Simulation summary

the gas-phase reaction PdMe2(PMe3)2 → PdMe2(PMe3) + PMe3 by CCSD(T)//PBE0-D3(BJ) (remark: not checked against measurements) => DH_298 (bond dissociation enthalpy) 147.3 kJ mol⁻¹
gas-phase reaction NbF3 → NbF2 + F by ωB97M(2)//PBE0-D3(BJ) (remark: not checked against measurements; a ground state's spin is unsure) => DH_298 (bond dissociation enthalpy) 547.6 kJ mol⁻¹
gas-phase reaction ZrF3 → ZrF2 + F by r2SCAN-D4//PBE0-D3(BJ) (remark: not checked against measurements; a ground state's spin is unsure) => DH_298 (bond dissociation enthalpy) 670.2 kJ mol⁻¹
gas-phase reaction ZrBr2 → ZrBr + Br by CCSD(T)//PBE0-D3(BJ) (remark: not checked against measurements; a ground state's spin is unsure; spin-orbit coupling is treated only roughly) => DH_298 (bond dissociation enthalpy) 465.6 kJ mol⁻¹
gas-phase reaction Cu(acac)(OH2) → Cu(acac) + H2O, acac: acetylacetonato by PBE0-D3(BJ) (remark: this method missed its lab check) => DH_298 (bond dissociation enthalpy) 65.5 kJ mol⁻¹, reaction entropy at 298 K and 1 bar 125 J/(mol K)
gas-phase reaction Ru(CO)4(thf) → Ru(CO)4 + THF, thf: tetrahydrofuran by r2SCAN-D4//PBE0-D3(BJ) (remark: this method missed its lab check) => DH_298 (bond dissociation enthalpy) 70.9 kJ mol⁻¹
gas-phase reaction LaCp3 → LaCp2 + Cp by CCSD(T)//PBE0-D3(BJ) (remark: not checked against measurements; a large T1 diagnostic) => DH_298 (bond dissociation enthalpy) 429.3 kJ mol⁻¹
gas-phase reaction SnMe3(NiPr2) → SnMe3 + NiPr2 by ωB97M(2)//PBE0-D3(BJ) (remark: not checked against measurements) => DH_298 (bond dissociation enthalpy) 267.8 kJ mol⁻¹
the gas-phase reaction PH2(tBu) → PH2 + tBu by CCSD(T)//PBE0-D3(BJ) => DH_298 (bond dissociation enthalpy) 276.6 kJ mol⁻¹
gas-phase reaction AlMe2(SiMe3) → AlMe2 + SiMe3 by PBE0-D3(BJ) (remark: not checked against measurements) => DH_298 (bond dissociation enthalpy) 272.6 kJ mol⁻¹, reaction entropy at 298 K and 1 bar 146 J/(mol K)
gas-phase reaction Pd(thd)2 → Pd(thd) + thd, thd: 2,2,6,6-tetramethyl-3,5-heptanedionato by ωB97M-V//PBE0-D3(BJ) (remark: not checked against measurements) => DH_298 (bond dissociation enthalpy) 341.7 kJ mol⁻¹, Gibbs energy change on reaction at 298 K and 1 bar 265 kJ mol⁻¹, Gibbs energy change on reaction at 500 K and 1 bar 210 kJ mol⁻¹, Gibbs energy change on reaction at 700 K and 1 bar 157 kJ mol⁻¹
gas-phase reaction FeF3 → FeF2 + F by ωB97M-V//PBE0-D3(BJ) (remark: unsure, as CCSD(T) disagrees) => DH_298 (bond dissociation enthalpy) 326.7 kJ mol⁻¹, Gibbs energy change on reaction at 298 K and 1 bar 292 kJ mol⁻¹, Gibbs energy change on reaction at 500 K and 1 bar 268 kJ mol⁻¹, Gibbs energy change on reaction at 700 K and 1 bar 244 kJ mol⁻¹